crystal & symmetry & functional & remark & bulk modulus B [GPa] \\
\hline
BaSrW2O8 & No. 119 & LDA+U & - & 71 \\
Rb2HfF4Cl2 & No. 12 & DFT-HSE06 & - & 14 \\
PdRh2 & No. 139 & DFT-PBEsol & - & 258 \\
delafossite YCuO2 & No. 166 & DFT-PBEsol & - & 127 \\
Li6YLuP4 & C2/m & PET-OMAD-S (machine-learned potential) & - & 62 \\
SnZrSiGeO7 & No. 1 & DFT-PBEsol & - & 102 \\
Y4As3Sb & No. 65 & PET-OMat-S (machine-learned potential) & - & 70 \\
In2AlGaS4 & No. 5 & DFT-r2SCAN & - & 22 \\
YCuOS & No. 129 & PET-OMat-S (machine-learned potential) & - & 92 \\
Ga5Al2P4As3 & R3m & DFT-PBEsol & - & 78 \\
Na2Li2Zn2Se3S & No. 8 & DFT-PBEsol & - & 37 \\
Sc4Co & No. 87 & MACE-MPA-0 (machine-learned potential) & - & 56 \\
Mo2IrNi & No. 47 & DFT-r2SCAN & - & 293 \\
HfSiO4 & I-4m2 & DFT-PBEsol & - & 113 \\
RbBaSb & No. 216 & DFT-PBEsol & - & 20 \\
ZrTa2Ga4 & No. 139 & MACE-MPA-0 (machine-learned potential) & - & 143 \\
Ba3FeNb2O9 & No. 164 & MACE-MPA-0 (machine-learned potential) & - & 117 \\
Sr2LuFeO6 & Fm-3m & MACE-MPA-0 (machine-learned potential) & not the ground state & 121 \\
TaCoIr2 & No. 119 & MACE-MPA-0 (machine-learned potential) & - & 276 \\
Mg4Rh2SnGe & No. 187 & DFT-PBEsol & - & 93 \\
TiSi3C4 & No. 38 & PET-OMAD-S (machine-learned potential) & - & 194 \\
GaIn3As2BiSb & Cm & PET-OMat-S (machine-learned potential) & - & 41 \\
AuPt2 & No. 164 & DFT-PBEsol & - & 247 \\
Ba2HfMnO6 & Fm-3m & DFT-PBEsol & not the ground state & 177 \\